Computed values

1. cubic Pt₃Sn₇ (space group Im3̄m): revTPSS DOS within ~0.4 eV of E_F 0.432 states/eV per atom
2. orthorhombic NbMoV₂O₈ (space group Pmmm): r²SCAN DOS within ~0.4 eV of E_F 0.383 states/eV per atom, electron spin polarization in an energy window around E_F 71.86 %, largest atomic spin magnetic moment 1.661 μ_B
3. orthorhombic Nb₂TiTaO₈ (space group Pmmm): LAK DOS within ~0.4 eV of E_F 0.460 states/eV per atom
4. trigonal Sc₃B₅N₈ (space group P3m1): r2SCAN+D3(BJ)-ATM DOS within ~0.4 eV of E_F 0.255 states/eV per atom